{"formula": "orthorhombic Br5 Ge1 Li1 Rb2", "sg": "Cmc2_1", "xc": "r²SCAN+rVV10 shifted to the HSE06 gap", "n (E ∥ a, λ = 589 nm)": 2.02, "refractive index n along [010] at λ = 589 nm": 1.98, "refractive index for 589 nm light polarised parallel to the c-axis": 1.95}
{"formula": "Sr2ZnAs2", "sg": "Cmc21", "xc": "r²SCAN+rVV10 shifted to the HSE06 gap", "n (E ∥ a, λ = 589 nm)": 3.62, "refractive index n along [010] at λ = 589 nm": 3.46, "refractive index for 589 nm light polarised parallel to the c-axis": 3.47}
{"formula": "tetragonal As2 Mg1 Rb2 Yb1", "sg": "P-4m2", "xc": "r²SCAN+rVV10 shifted to the HSE06 gap", "ordinary-ray index of refraction at a wavelength of 589 nm": 2.73, "refractive index for 589 nm light polarised parallel to the c-axis": 2.71}
{"formula": "AgCrGeS3", "sg": "Cmcm", "xc": "r²SCAN shifted to the HSE06 gap", "n (E ∥ a, λ = 589 nm)": 3.68, "refractive index n along [010] at λ = 589 nm": 3.76, "refractive index for 589 nm light polarised parallel to the c-axis": 3.92}
{"formula": "CsRbCuF4", "sg": "Cmcm", "xc": "r²SCAN shifted to the HSE06 gap", "n (E ∥ a, λ = 589 nm)": 1.56, "refractive index n along [010] at λ = 589 nm": 1.52, "refractive index for 589 nm light polarised parallel to the c-axis": 1.56}
{"formula": "monoclinic O1 Rb1 S2 U1", "sg": "P2_1/m", "xc": "r²SCAN+rVV10 shifted to the HSE06 gap", "refractive index n at 32° from [100] (λ = 589 nm)": 1.95, "n (λ = 589 nm, E at 47° to c)": 2.09, "refractive index n along [010] at λ = 589 nm": 2.23}
{"formula": "tetragonal Be1 H1 N1", "sg": "P4/nmm", "xc": "r²SCAN+rVV10 shifted to the HSE06 gap", "ordinary-ray index of refraction at a wavelength of 589 nm": 1.81, "refractive index for 589 nm light polarised parallel to the c-axis": 1.76}
{"formula": "orthorhombic At1 S1 Sc1", "sg": "Pmmn", "xc": "r²SCAN shifted to the HSE06 gap + spin-orbit coupling", "n (E ∥ a, λ = 589 nm)": 3.38, "refractive index n along [010] at λ = 589 nm": 2.75, "refractive index for 589 nm light polarised parallel to the c-axis": 2.87}
{"formula": "trigonal Na3 O5 Os1", "sg": "P3_121", "xc": "r²SCAN shifted to the HSE06 gap", "ordinary-ray index of refraction at a wavelength of 589 nm": 1.82, "refractive index for 589 nm light polarised parallel to the c-axis": 2.27}
{"formula": "triclinic Ba1 C2 Fe1 O6", "sg": "P-1", "xc": "r²SCAN+U shifted to the HSE06 gap", "n(589 nm, E ⊥ ab)": 1.61, "refractive index n at 14° from [100] (λ = 589 nm)": 1.81, "n (λ = 589 nm, E at 44° to b)": 1.81}
{"formula": "triclinic C21H44LiN3Si2", "sg": "P1", "xc": "r²SCAN+rVV10 shifted to the HSE06 gap", "refractive index n at 53° from [100] (λ = 589 nm)": 1.61, "n (λ = 589 nm, E at 11° to c)": 1.61, "n (λ = 589 nm, E at 35° to b)": 1.62}
{"formula": "Rb2VS3", "sg": "Cmcm", "xc": "r²SCAN+rVV10 shifted to the HSE06 gap", "n (E ∥ a, λ = 589 nm)": 2.23, "refractive index n along [010] at λ = 589 nm": 2.85, "refractive index for 589 nm light polarised parallel to the c-axis": 3.48}
{"formula": "monoclinic C9H16O5Si2", "sg": "C2/c", "xc": "r²SCAN+rVV10 shifted to the HSE06 gap", "refractive index n at 22° from [100] (λ = 589 nm)": 1.58, "n (λ = 589 nm, E at 36° to c)": 1.61, "refractive index n along [010] at λ = 589 nm": 1.63}
{"formula": "monoclinic Bi1 Na3 Pm2 Te6", "sg": "C2/m", "xc": "r²SCAN+rVV10 shifted to the HSE06 gap", "n(589 nm, E ⊥ ab)": 3.11, "refractive index n along [010] at λ = 589 nm": 3.45, "n (E ∥ a, λ = 589 nm)": 3.46}
{"formula": "Mg2CdPuO6", "sg": "R3", "xc": "r²SCAN shifted to the HSE06 gap", "ordinary-ray index of refraction at a wavelength of 589 nm": 2.22, "refractive index for 589 nm light polarised parallel to the c-axis": 2.17}
{"formula": "anhydrite III (CaSO4)", "sg": "P6_222", "xc": "r²SCAN shifted to the HSE06 gap", "ordinary-ray index of refraction at a wavelength of 589 nm": 1.55, "refractive index for 589 nm light polarised parallel to the c-axis": 1.59, "measured": "refractive index = 1.505 (γ, at 589 nm, in the basal plane), refractive index = 1.548 (at 589 nm, along c, uniaxial form)"}